First-principles data

Compound & Symmetry & System & Theory & Remark & Result \\
\hline
HfZrO$_4$ & Pc & complex formed by an O vacancy and a Zr vacancy (V$_{\mathrm{O}}$–V$_{\mathrm{Zr}}$), chemically ordered alloy, most stable configuration at every charge state & HSE06 & the supercell may bias an open shell's anisotropy; not checked against measurements & (-2/-3) charge transition level above the VBM at -1.5% hydrostatic volume change 5.059 eV; (-2/-3) charge transition level above the VBM at +1.5% hydrostatic volume change 5.035 eV; (-2/-3) charge transition level above the VBM at -2% biaxial strain in the (001) plane 5.124 eV; (-2/-3) charge transition level above the VBM at +2% biaxial strain in the (001) plane 4.979 eV; defect level E(-2/-3) − E$_v$, uniaxially stressed along [100] to -1% strain 5.024 eV; defect level E(-2/-3) − E$_v$, uniaxially stressed along [100] to +1% strain 5.071 eV \\
zinc-blende SiC & - & Rh-on-Si substitution (Rh$_{\mathrm{Si}}$), ground-state configuration in each charge state & HSE06 & not checked against measurements & (+1/0) charge transition level above the VBM at -1.5% hydrostatic volume change 1.704 eV; (+1/0) charge transition level above the VBM at +1.5% hydrostatic volume change 1.669 eV; E$_v$-referenced +1/0 charge-state transition energy at -2% biaxial strain in the (001) plane, most favourable orientation 1.493 eV; E$_v$-referenced +1/0 charge-state transition energy at +2% biaxial strain in the (001) plane, most favourable orientation 1.440 eV; Fermi level above E$_V$ at which the stable charge state changes between +1 and 0, for the lowest-energy defect orientation at -1% strain under uniaxial stress along [110] 1.590 eV; Fermi level above E$_V$ at which the stable charge state changes between +1 and 0, for the lowest-energy defect orientation at +1% strain under uniaxial stress along [110] 1.594 eV \\
diamond cubic Si & Fd$\bar{3}$m & substitutional N impurity (N$_{\mathrm{Si}}$), ground-state configuration in each charge state & HSE06 & - & (0/-1) charge transition level above the VBM at -1.5% hydrostatic volume change 0.882 eV; (0/-1) charge transition level above the VBM at +1.5% hydrostatic volume change 0.937 eV; E$_v$-referenced 0/-1 charge-state transition energy at -2% biaxial strain in the (001) plane, most favourable orientation 0.727 eV; E$_v$-referenced 0/-1 charge-state transition energy at +2% biaxial strain in the (001) plane, most favourable orientation 0.769 eV; Fermi level above E$_V$ at which the stable charge state changes between 0 and -1, for the lowest-energy defect orientation at -1% strain under uniaxial stress along [110] 0.810 eV; Fermi level above E$_V$ at which the stable charge state changes between 0 and -1, for the lowest-energy defect orientation at +1% strain under uniaxial stress along [110] 0.863 eV \\
wurtzite AlN & - & complex formed by a C-on-N substitution and a Li-on-Al substitution (C$_{\mathrm{N}}$–Li$_{\mathrm{Al}}$), ground-state configuration in each charge state & HSE06 & not checked against measurements & (-1/-2) charge transition level above the VBM at -1.5% hydrostatic volume change 2.292 eV; (-1/-2) charge transition level above the VBM at +1.5% hydrostatic volume change 2.243 eV; (-1/-2) charge transition level above the VBM at -2% biaxial strain in the (001) plane 2.424 eV; (-1/-2) charge transition level above the VBM at +2% biaxial strain in the (001) plane 2.082 eV; defect level E(-1/-2) − E$_v$, uniaxially stressed along [100] to -1% strain 2.300 eV; defect level E(-1/-2) − E$_v$, uniaxially stressed along [100] to +1% strain 2.233 eV \\
HfO$_2$ & Pca2$_1$ & complex formed by a C-on-O substitution and a C-on-O substitution (C$_{\mathrm{O}}$–C$_{\mathrm{O}}$), ground-state configuration in each charge state & HSE06 & the supercell may bias an open shell's anisotropy; not checked against measurements & (+1/0) charge transition level above the VBM at -1.5% hydrostatic volume change 3.455 eV; (+1/0) charge transition level above the VBM at +1.5% hydrostatic volume change 3.483 eV; (+1/0) charge transition level above the VBM at -2% biaxial strain in the (001) plane 3.497 eV; (+1/0) charge transition level above the VBM at +2% biaxial strain in the (001) plane 3.441 eV; defect level E(+1/0) − E$_v$, uniaxially stressed along [100] to -1% strain 3.471 eV; defect level E(+1/0) − E$_v$, uniaxially stressed along [100] to +1% strain 3.462 eV \\
cubic Y2O3 & Ia-3 & N on O's site, in its lowest form at each charge & HSE06 & the supercell may bias an open shell's anisotropy; not checked against measurements & (0/-1) charge transition level above the VBM at -1.5% hydrostatic volume change 2.456 eV; (0/-1) charge transition level above the VBM at +1.5% hydrostatic volume change 2.424 eV; E$_v$-referenced 0/-1 charge-state transition energy at -2% biaxial strain in the (001) plane, most favourable orientation 2.472 eV; E$_v$-referenced 0/-1 charge-state transition energy at +2% biaxial strain in the (001) plane, most favourable orientation 2.373 eV; Fermi level above E$_V$ at which the stable charge state changes between 0 and -1, for the lowest-energy defect orientation at -1% strain under uniaxial stress along [110] 2.444 eV; Fermi level above E$_V$ at which the stable charge state changes between 0 and -1, for the lowest-energy defect orientation at +1% strain under uniaxial stress along [110] 2.436 eV \\